Calculated properties

Compound, Case, Functional, Remark, (+1/0) charge transition level above the a-InGaZnO4 VBM [eV], (+1/-1) charge transition level above the a-InGaZnO4 VBM [eV]
Ga_Si defect near the interface between amorphous SiO2 and the amorphous InGaZnO4 beneath it, "d = 1.3 Å from interface 1 into a-SiO2, local coordination 4 × O", TASK, one site in one model; one charge is only metastable; involves a charge at which the stack's own anions bond to each other; the same calculation in HSE06 missed its lab check, -0.32, -0.24